{"formula": "formation of RhH(SiHCl2)Cl(CO) from RhCl(CO) and SiH2Cl2 by gas-phase oxidative addition", "xc": "ωB97X-D3(BJ)", "interatomic distance of the former Si–H bond in the product [Å]": 2.54, "Si-H Mayer BO (cleaved bond, product)": 0.06, "length of the new rhodium–silicon bond in the reaction product [Å]": 2.24, "Mayer bond order (MBO) of the newly formed Rh–Si bond in the product": 1.05, "length of the new rhodium–hydrogen bond in the reaction product [Å]": 1.51, "Mayer bond order (MBO) of the newly formed Rh–H bond in the product": 0.92}
{"formula": "gaseous Si2H5⁺", "case": "singlet, cation of: disilanyl radical", "xc": "ωB97X-D3(BJ)", "center–ligand internuclear distance R(Si–H) [Å]": 1.475, "Si–Si interatomic distance [Å]": 2.353, "H-Si-H angle (at the central atom) [degrees]": 112, "H-Si-Si angle (at the central atom) [degrees]": 124}
{"formula": "protonolysis reaction SiHCl3(g) + HCOOH(g) → SiCl3OCHO(g) + H2(g)", "xc": "ωB97X-D3(BJ)", "Si–H interatomic distance for the bond that reacts in the first reactant [Å]": 1.47, "Mayer bond order of the first reactant's reacting silicon–hydrogen bond": 0.94, "Hirshfeld partial charge on the Si atom of the first reactant [e]": 0.35, "separation between the H and O atoms of the second reactant's reacting bond [Å]": 0.97, "Mayer bond index for the H-O bond that reacts in the second reactant": 0.95}
{"formula": "pre-reactive complex for the protonolysis reaction SiH2Cl2 + N2H4 → SiHCl2NHNH2 + H2 in the gas phase", "case": "total electron spin 0", "xc": "ωB97X-D3(BJ)", "length of the Si–H bond that is cleaved in the reaction [Å]": 1.48, "Mayer bond order of the Si–H bond broken in the reaction": 0.93, "length of the H–N bond that is cleaved in the reaction [Å]": 1.02, "Mayer bond order of the H–N bond broken in the reaction": 0.96, "Si–N distance (bond formed in the reaction) [Å]": 2.28, "Mayer bond index of the Si-N bond that the reaction creates": 0.37}
{"formula": "protonolysis reaction SiH3N(CH3)2(g) + HCl(g) → SiH2ClN(CH3)2(g) + H2(g)", "xc": "ωB97X-D3(BJ)", "Si–H interatomic distance for the bond that reacts in the first reactant [Å]": 1.49, "Mayer bond order of the first reactant's reacting silicon–hydrogen bond": 0.95, "Hirshfeld partial charge on the Si atom of the first reactant [e]": 0.34, "separation between the H and Cl atoms of the second reactant's reacting bond [Å]": 1.28, "Mayer bond index for the H-Cl bond that reacts in the second reactant": 0.99}
{"formula": "the gas-phase abstraction SiHCl3 + OH → SiCl3 + H2O", "xc": "ωB97X-D3(BJ)", "Si–H interatomic distance for the bond that reacts in the first reactant [Å]": 1.47, "Mayer bond order of the first reactant's reacting silicon–hydrogen bond": 0.94, "Hirshfeld partial charge on the Si atom of the first reactant [e]": 0.35}
{"formula": "the first intermediate in the aqueous oxidation of the Si-H bond of Si(GeH3)(SiH3)(OH)-H (a cluster model of SiGe) by peracetic acid", "case": "3 further explicit waters, etchant at 1 mol/L, multistep oxidation; at this point: adduct", "xc": "B3LYP-D4/C-PCM", "Si–H distance to the leaving group [Å]": 1.488}